Computed values

Task: estimate the HSE06 hybrid DFT result for the point defect O_i in alpha-alumina (charge -1, spin 1/2, about C2 symmetry, nucleus: Al with 6 O at 1.86 to 2.03 Å, 2.48 Å from the atom with the most spin, mean of 2 alike) (remark: this charge is never the stable one; the isotropic part lacks core polarization).
Answer: ²⁷Al Fermi contact coupling A_iso -7.11 MHz and ²⁷Al anisotropic hyperfine constant b (A∥ = a + 2b) 0.75 MHz